DFT results

r2SCAN on HSE06 geometries gives the nitrogen-vacancy pair (N_{O}–V_{Al}) in theta-Al2O3 (space group No. 12) (charge +3, spin 1/2, on the Al site with 4 O at a mean 1.77 Å and the O site with 3 Al at a mean 1.83 Å, about Cs symmetry, nucleus: O with 4 Al at 1.82 to 2.03 Å, 3.23 Å from the atom with the most spin) (remark: in a test radical the isotropic part was over 25% off the all-electron value) an isotropic ¹⁷O HFCC of -2.72 MHz and an electron–nuclear dipolar coupling constant T for ¹⁷O (A∥ = A_iso + 2T) of -1.03 MHz.
PBEsol on HSE06 geometries gives a zinc-on-germanium substitution (Zn_{Ge}) in rutile GeO2 (space group No. 136) (charge +1, spin 3/2, about C2h symmetry, nucleus: O with 3 Ge at 1.88 to 1.90 Å, 4.8 Å from the atom with the most spin, mean of 2 alike) (remark: another electronic state than HSE06's; not a gapped ground state in this method) an isotropic ¹⁷O HFCC of -0.75 MHz, an electron–nuclear dipolar coupling constant T for ¹⁷O (A∥ = A_iso + 2T) of -0.84 MHz, a ¹⁷O nuclear quadrupole coupling e²Qq/h of 7.56 MHz and a spin density integrated over the atom's Voronoi cell of 0.026 electrons.
HSE06 predicts that N on O's site next to N on O's site in HfO2 (space group Pca21) (charge +3, spin 1/2, on the O site with 3 Hf at a mean 2.10 Å and the O site with 4 Hf at a mean 2.18 Å, about C1 symmetry, nucleus: O with 3 Hf at 2.04 to 2.16 Å, 2.62 Å from the atom with the most spin) (remark: the electron may be partly the host's own) has an isotropic ¹⁷O HFCC of -9.63 MHz, an electron–nuclear dipolar coupling constant T for ¹⁷O (A∥ = A_iso + 2T) of -3.98 MHz, a ¹⁷O nuclear quadrupole coupling e²Qq/h of 1.08 MHz, a nuclear quadrupole coupling asymmetry η of 0.74, a spin density integrated over the atom's Voronoi cell of 0.023 electrons and a local s-channel spin population (PAW-sphere projection) of 0.001 electrons.
r2SCAN on HSE06 geometries predicts that Ga on Hf's site next to Ta on Hf's site in HfZrO4 (space group Pc) (polar orthorhombic phase, Hf and Zr in alternate (001) planes, charge -1, spin 1/2, about C1 symmetry, nucleus: O with 1 Ta at 2.11 Å, 2 Zr at 2.13 to 2.26 Å and 1 Hf at 2.27 Å, 2.11 Å from the atom with the most spin) (remark: in a test radical the isotropic part was over 25% off the all-electron value) has an isotropic ¹⁷O HFCC of -2.34 MHz and an electron–nuclear dipolar coupling constant T for ¹⁷O (A∥ = A_iso + 2T) of -3.20 MHz.
PBEsol on HSE06 geometries gives Nb on Zr's site next to a vacancy of O in monoclinic ZrO2 (space group P21/c) (charge +2, spin 1/2, on the O site with 3 Zr at a mean 2.09 Å, about C1 symmetry, nucleus: O with 2 Zr at 2.04 to 2.15 Å and 1 Nb at 2.10 Å, 2.1 Å from the atom with the most spin) an isotropic ¹⁷O HFCC of 3.12 MHz, an electron–nuclear dipolar coupling constant T for ¹⁷O (A∥ = A_iso + 2T) of -3.39 MHz, a ¹⁷O nuclear quadrupole coupling e²Qq/h of 1.90 MHz and a spin density integrated over the atom's Voronoi cell of 0.045 electrons.
HSE06 predicts that a gold-on-gallium substitution (Au_{Ga}) in monoclinic Ga2O3 (charge +1, spin 1/2, on the Ga site with 6 O at a mean 2.00 Å, about C1 symmetry, nucleus: O with 3 Ga at 1.87 to 2.05 Å and 1 Au at 2.25 Å, 2.25 Å from the atom with the most spin) has an isotropic ¹⁷O HFCC of -76.0 MHz, an electron–nuclear dipolar coupling constant T for ¹⁷O (A∥ = A_iso + 2T) of -32.3 MHz, a ¹⁷O nuclear quadrupole coupling e²Qq/h of -1.98 MHz, a nuclear quadrupole coupling asymmetry η of 0.70, a spin density integrated over the atom's Voronoi cell of 0.190 electrons and a local s-channel spin population (PAW-sphere projection) of 0.010 electrons.
PBEsol on HSE06 geometries predicts that the calcium-zirconium pair (Ca_{Y}–Zr_{Y}) in cubic O3Y2 (space group No. 206) (charge +1, spin 1/2, on the Y site with 6 O at a mean 2.28 Å and the Y site with 6 O at a mean 2.28 Å, about C1 symmetry, nucleus: O with 4 Y at 2.25 to 2.34 Å, 2.85 Å from the atom with the most spin) has an isotropic ¹⁷O HFCC of -4.25 MHz, an electron–nuclear dipolar coupling constant T for ¹⁷O (A∥ = A_iso + 2T) of -13.8 MHz, a ¹⁷O nuclear quadrupole coupling e²Qq/h of 1.07 MHz and a spin density integrated over the atom's Voronoi cell of 0.091 electrons.
HSE06 gives the titanium-hydrogen pair (Ti_{Mg}–H_{i}) in B1 MgO (charge 0, spin 1/2, about Cs symmetry, nucleus: O with 5 Mg at 2.11 to 2.14 Å and 1 Ti at 2.15 Å, 2.15 Å from the atom with the most spin, mean of 2 alike) an isotropic ¹⁷O HFCC of 1.39 MHz, an electron–nuclear dipolar coupling constant T for ¹⁷O (A∥ = A_iso + 2T) of -1.56 MHz, a ¹⁷O nuclear quadrupole coupling e²Qq/h of -0.62 MHz, a nuclear quadrupole coupling asymmetry η of 0.87 and a spin density integrated over the atom's Voronoi cell of 0.011 electrons.
HSE06 gives a cobalt-on-titanium substitution (Co_{Ti}) in rutile O2Ti (space group No. 136) (charge 0, spin 1/2, about C1 symmetry, nucleus: O with 3 Ti at 1.94 to 1.96 Å, 4.05 Å from the atom with the most spin) (remark: a lower, rearranged state exists) an isotropic ¹⁷O HFCC of -0.44 MHz, an electron–nuclear dipolar coupling constant T for ¹⁷O (A∥ = A_iso + 2T) of -0.60 MHz, a ¹⁷O nuclear quadrupole coupling e²Qq/h of 1.75 MHz, a nuclear quadrupole coupling asymmetry η of 0.76, a spin density integrated over the atom's Voronoi cell of 0.003 electrons and a p-orbital spin population in the atom's PAW sphere of 0.002 electrons.
HSE06 predicts that N on O's site in ZrSiO4 (space group I41/amd) (charge +3, spin 1, about C1 symmetry, nucleus: O with 1 Si at 1.62 Å and 2 Zr at 2.16 to 2.27 Å, 2.53 Å from the atom with the most spin) (remark: this charge is never the stable one; a lower, rearranged state exists) has an isotropic ¹⁷O HFCC of -8.42 MHz, an electron–nuclear dipolar coupling constant T for ¹⁷O (A∥ = A_iso + 2T) of -4.68 MHz, a ¹⁷O nuclear quadrupole coupling e²Qq/h of -2.62 MHz, a nuclear quadrupole coupling asymmetry η of 0.73, a spin density integrated over the atom's Voronoi cell of 0.050 electrons and a local s-channel spin population (PAW-sphere projection) of 0.002 electrons.
PBEsol on HSE06 geometries predicts that an osmium-on-titanium substitution (Os_{Ti}) in tetragonal O3SrTi (space group No. 140) (charge 0, spin 1, about C1 symmetry, nucleus: O with 1 Ti at 1.89 Å, 1 Os at 2.00 Å and 2 Sr at 2.69 to 2.70 Å, 2.0 Å from the atom with the most spin) (remark: some of the distortion may be the host's own) has an isotropic ¹⁷O HFCC of 0.42 MHz, an electron–nuclear dipolar coupling constant T for ¹⁷O (A∥ = A_iso + 2T) of -2.68 MHz, a ¹⁷O nuclear quadrupole coupling e²Qq/h of -3.25 MHz and a spin density integrated over the atom's Voronoi cell of 0.052 electrons.
PBEsol on HSE06 geometries gives a copper-on-hafnium substitution (Cu_{Hf}) in HfO4Si (space group No. 141) (charge 0, spin 3/2, about Cs symmetry, nucleus: O with 1 Si at 1.67 Å and 1 Hf at 2.15 Å, 2.88 Å from the atom with the most spin) (remark: a lower, rearranged state exists; the ground state is unsure) an isotropic ¹⁷O HFCC of -7.76 MHz, an electron–nuclear dipolar coupling constant T for ¹⁷O (A∥ = A_iso + 2T) of -26.2 MHz, a ¹⁷O nuclear quadrupole coupling e²Qq/h of -7.51 MHz and a spin density integrated over the atom's Voronoi cell of 0.505 electrons.
DD-PBE0 on HSE06 geometries gives the hafnium-sulfur pair (Hf_{Si}–S_{O}) in alpha-quartz O2Si (charge +3, spin 1/2, about C1 symmetry, nucleus: O with 1 Si at 1.66 Å and 1 Hf at 1.89 Å, 2.93 Å from the atom with the most spin) an isotropic ¹⁷O HFCC of -7.82 MHz, an electron–nuclear dipolar coupling constant T for ¹⁷O (A∥ = A_iso + 2T) of -2.40 MHz, a ¹⁷O nuclear quadrupole coupling e²Qq/h of -3.17 MHz and a spin density integrated over the atom's Voronoi cell of 0.019 electrons.